DFT results

crystal  space group  system  method  remark  result
intermetallic Rh8Al  I4/mmm, #139  point defect B_i^{0}, 27-atom cell  HSE06  -  density of states within about 0.4 eV of the Fermi level 0.897 states/eV per atom
RuSeTe(100) surface  P21/c, #14  12.3 Å film  MGGAC  -  ionization energy 5.09 eV
AgFeO2 (silver iron oxide)  C2/c, #15  (001) face, 9.9 Å film  PBEsol  -  magnetic moment 0.51 μB per atom
SrMg4Ge3 (strontium magnesium germanide)  P4/mmm, #123  point defect Ba_Sr, 1 in 4  SCAN+rVV10  -  density of states within about 0.4 eV of the Fermi level 0.146 states/eV per atom
CuAl2Se3I  Cm  (010) surface, 7.8 Å film  PBEsol  -  ionization energy 5.12 eV
MgMnSe2O8  I-4m2, #119  point defect Mg_Se^{0} (site 2 of 2), 36-atom cell  PBEsol  -  net spin moment of the cell 11 μB
Sr2MgP2 (strontium magnesium phosphide)  Cmc21, #36  -  HSE06  -  calculated band gap 2.01 eV
Am  I4/mmm  neutral C interstitial, 32-atom cell  r2SCAN  -  density of states within about 0.4 eV of the Fermi level 1.739 states/eV per atom; spin polarisation near the Fermi level 0.60 %; net spin moment of the cell 0.284 μB; largest spin moment on one atom 6.516 μB
Na2HfI6  R-3  sheet, 1 layer  mBEEF  -  electron affinity 4.25 eV
SnGe5 (tin germanide)  Cmc21, #36  (110) face, 12.3 Å film, hydrogen-capped  LDA  -  ionization energy 4.50 eV
intermetallic MgTi2Mo  P4/mmm, #123  -  PET-OMAD-S (machine-learned potential)  -  shear modulus (Hill average) 37.40 GPa; Young's modulus (Hill average) 98.22 GPa; elastic constant C11 172.2 GPa; elastic constant C12 80.07 GPa; elastic constant C13 62.20 GPa; elastic constant C33 89.76 GPa
Cs2ThI6 (cesium thorium iodide)  P-3m1, #164  (10-10) face, 21.7 Å film  SOGGA  -  electron affinity 2.38 eV
intermetallic Hf2Au3  P4/nmm, #129  -  PBEsol  -  volume 18.3 Å³ per atom
ScIrCoGa  F-43m  (110) surface, 10.7 Å film  r2SCAN  doubtful  magnetic moment 0.15 μB per atom
intermetallic Sc2PdCu2(100) surface  I4/mmm, #139  9.9 Å film  HSE06  -  calculated band gap 0.00 eV
HgCN2  P21/c, #14  point defect Sb_Hg, 1 in 8  rVV10  -  substitution energy 0.14 eV
S4O15I2  P1, #1  point defect Se_I (site 1 of 2), 25% Se  PBE0-1/3  -  calculated gap between filled and empty levels 3.628 eV; net spin moment of the cell 1 μB
SrGaSi (strontium gallium silicide)  P-6m2, #187  (11-20) face, 10.4 Å film  HSE12s  -  calculated band gap 0.00 eV
Si5C7  Pmm2  neutral Si-on-C antisite (site 6 of 7), 48-atom cell  LDA  -  density of states within about 0.4 eV of the Fermi level 0.110 states/eV per atom
YSc2Ga3N6 (yttrium scandium gallium nitride)  C2/m, #12  point defect Al_Ga (site 1 of 2), 1 in 9  r2SCAN  -  lattice constant a 5.449 Å; lattice constant b 9.566 Å; lattice constant c 5.299 Å; mean distance from the doped site to its 6 nearest neighbours 2.133 Å; change in volume per atom -0.545 %
Nb2NiGe2 (niobium nickel germanide)  C2/m, #12  (100) face, 8.6 Å film  HSE06  -  density of states within about 0.2 eV of the Fermi level 0.396 states/eV per atom
CoVO4 (cobalt vanadium oxide)  C2/m, #12  (001) face, 5.9 Å film  r2SCAN+rVV10  -  magnetic moment 0.50 μB per atom
TaRuRhGe (tantalum ruthenium rhodium germanide)  I-4m2, #119  (100) face, 4.0 Å film  r2SCAN+D3(BJ)  -  work function 4.37 eV
ZrMoSi4C6  Pmm2, #25  point defect V_Zr^{0}, 48-atom cell  TASK  -  density of states within about 0.4 eV of the Fermi level 0.169 states/eV per atom